Computed values

r2SCAN molecular dynamics gives the recoil ejection of H2O from the surface of rearranged form of amorphous SiO2 with free OH, then modified (added HCl: 2.8 per nm²) (kick along the outward normal to the group H2O as a whole, which has no covalent bonds to the surface and whose O lies 0.83 Å below the highest atom, 1.45 nm² cell at 0 K, one trajectory after a recoil of 1.018 eV) (remark: may be off, as the trajectory didn't conserve energy well; a learned potential made the glass) a Δz of H2O at 16.3 fs of 0.52 Å, a Δz of H2O at 32.8 fs of 1.02 Å, a Δz of H2O at 49.3 fs of 1.50 Å, a Δz of H2O at 68.8 fs of 2.04 Å, a Δz of H2O at 88.3 fs of 2.53 Å and a Δz of H2O at 109.3 fs of 3.02 Å.